At the PBEsol level, Hf2Al3 [Fdd2] (structure optimized with r2SCAN, axes chosen so that b > a > c) shows a (ρ₀λ)_a, constant mean free path of 20.7 ×10⁻¹⁶ Ω m², a b-axis ρ₀λ figure of merit in the constant-mean-free-path approximation of 25.9 ×10⁻¹⁶ Ω m², a c-axis ρ₀λ figure of merit in the constant-mean-free-path approximation of 13.7 ×10⁻¹⁶ Ω m² and a resistivity × mean free path (constant MFP, based on direction-averaged conductivity) of 18.7 ×10⁻¹⁶ Ω m².
At the ωB97X-D3(BJ) level, gaseous SiF3(OMe)⁻ (doublet, anion of: trifluoro(methoxy)silane) (remark: the ion is at best metastable) shows a q_Hirshfeld(Si) of 0.24 e, a lowest F Hirshfeld atomic charge of -0.32 e, a highest Hirshfeld charge on any F atom of -0.27 e, a Hirshfeld partial charge on the methoxido ligand of -0.37 e, an unpaired spin population on silicon from Hirshfeld analysis of 0.64 and a lowest Hirshfeld spin population (Nα − Nβ) on one F atom of 0.02.
According to HSE06, a pair made of a substitutional B impurity at the Si site and a substitutional C impurity at the Si site (B_Si–C_Si) in beta-Si3N4 [P63/m] (charge 0, spin 1/2, about C1 symmetry, nucleus: N with 3 Si at 1.73 Å, 2.8 Å from the atom with the most spin) has a p contribution to the site's PAW-sphere spin magnetisation of 0.012 electrons.
At the transition-state theory on HSE06-D3(BJ)//r²SCAN+rVV10 level, the reaction O-H* + Hf(MeCp)2Me(OMe) → O-Hf(MeCp)2(OMe)* + CH4 (Hf(MeCp)2Me(OMe) = methoxo(methyl)bis(methylcyclopentadienyl)hafnium) on amorphous WO3 with 4.1 OH per nm² (a model of tungsten's native oxide) (1.46 nm² cell, gas at 10 Pa) (remark: r2SCAN+rVV10 missed its lab check on sticking probabilities; an approximate top, which may be no true saddle; one patch of a glass that a learned potential made) shows a log10 k_fwd (k_fwd in s⁻¹, adsorbed reactant) at 250 °C of 11.5.